Computed values

Task: estimate the DFT (LDA) result for the (010) surface plane of AgInSTe [No. 9] (d_slab = 13.0 Å) (remark: doubtful: it includes the strain energy of another functional's geometry).
Answer: surface energy 0.44 J/m^2

Q: What does DFT (LDA) give for the (100) surface plane of double perovskite FeMoO6Sr2 [No. 87] (d_slab = 8.3 Å) (remark: doubtful: it includes the strain energy of another functional's geometry)?
A: The surface energy is 1.48 J/m^2.

Q: What does r2SCAN+rVV10 give for the (110) surface plane of intermetallic AgAuPdSn [No. 216] (d_slab = 9.2 Å) (remark: doubtful: the cells may differ in a second way, such as a distortion that only some of them made, so their differences needn't come from the stated change)?
A: The surface energy is 1.01 J/m^2.

Task: estimate the DFT-PBEsol result for the (100) surface plane of indium gallium aluminum telluride (In2GaAlTe4) [No. 121] (d_slab = 4.1 Å).
Answer: surface energy 0.26 J/m^2

Q: What does HSEsol give for the (100) surface plane of magnesium manganese phosphide (MgMnP) [No. 129] (d_slab = 9.3 Å) (remark: doubtful: it includes the strain energy of another functional's geometry)?
A: The surface energy is 1.01 J/m^2.

Q: What does DFT-r2SCAN give for the (11-20) surface of Co3Pd2Ni3 [R3m] (5.1 Å film)?
A: The surface energy is 1.99 J/m^2.

Task: estimate the PET-OMat-S (machine-learned potential) result for the (100) surface plane of intermetallic MgAg2Cu [No. 119] (d_slab = 9.8 Å).
Answer: surface energy 0.95 J/m^2

Q: What does PET-MAD-S 1.6 (machine-learned potential) give for the (11-20) surface of Mg2Pb3S4Se [R-3m] (6.0 Å film)?
A: The surface energy is 0.63 J/m^2.

Q: What does DFT-PBEsol give for the (11-20) surface of CaZrNi2Sb2 [R3m] (8.7 Å film)?
A: The surface energy is 1.41 J/m^2.

Task: estimate the DFT-HSE06 result for the (100) surface plane of strontium copper manganese germanide (SrCuMnGe2) [No. 119] (d_slab = 6.3 Å) (remark: doubtful: it includes the strain energy of another functional's geometry).
Answer: surface energy 1.20 J/m^2

Task: estimate the DFT-PBEsol result for the (001) surface of Ni8Sb [I4/mmm] (5.4 Å film).
Answer: surface energy 2.20 J/m^2

Task: estimate the MACE-MPA-0 (machine-learned potential) result for the (110) surface plane of intermetallic ErCu2In [No. 225] (d_slab = 9.2 Å).
Answer: surface energy 1.09 J/m^2

Task: estimate the DFT-r2SCAN result for the (100) surface plane of intermetallic Sr2Cu [No. 139] (d_slab = 9.5 Å).
Answer: surface energy 0.64 J/m^2

Q: What does SevenNet-0 (machine-learned potential) give for the (11-20) surface of BaSc2S3 [P-3m1] (3.8 Å film)?
A: The surface energy is 0.41 J/m^2.

Task: estimate the SCAN+rVV10 result for the (100) surface of Sr2SiO4 [P21/m] (10.4 Å film) (remark: doubtful: it includes the strain energy of another functional's geometry).
Answer: surface energy 0.86 J/m^2

Task: estimate the PET-MAD-S 1.6 (machine-learned potential) result for the (110) surface plane of intermetallic Ti5Ru3 [No. 123] (d_slab = 6.5 Å).
Answer: surface energy 2.58 J/m^2

Q: What does DFT-PBEsol give for the (001) surface plane of As4Si2Sr3 [No. 15] (d_slab = 12.4 Å)?
A: The surface energy is 0.47 J/m^2.

Task: estimate the DFT-HSE06 result for the (11-20) surface plane of SSe3Zn4 [No. 156] (d_slab = 5.9 Å).
Answer: surface energy 0.36 J/m^2

Task: estimate the DFT-PBEsol result for the (100) surface plane of GeO4Ti [No. 119] (d_slab = 5.6 Å).
Answer: surface energy 0.77 J/m^2

Q: What does DFT-HSE06 give for the (110) surface plane of magnesium zinc oxide (Mg5ZnO6) [No. 115] (d_slab = 4.0 Å)?
A: The surface energy is 1.15 J/m^2.

Q: What does AM05 give for the (100) surface plane of intermetallic Ni5In [No. 65] (d_slab = 3.6 Å) (remark: doubtful: it includes the strain energy of another functional's geometry)?
A: The surface energy is 2.21 J/m^2.

Task: estimate the SevenNet-0 (machine-learned potential) result for the (101) surface plane of intermetallic Lu2Au2Sn [No. 136] (d_slab = 10.5 Å).
Answer: surface energy 0.75 J/m^2

Q: What does DFT-r2SCAN give for the (100) surface plane of strontium magnesium germanide (SrMgGe) [No. 62] (d_slab = 3.9 Å)?
A: The surface energy is 0.96 J/m^2.

Q: What does r2SCAN+D4 give for the (010) surface plane of Hg2S4SeZn3 [No. 8] (d_slab = 3.9 Å) (remark: doubtful: it includes the strain energy of another functional's geometry)?
A: The surface energy is 0.39 J/m^2.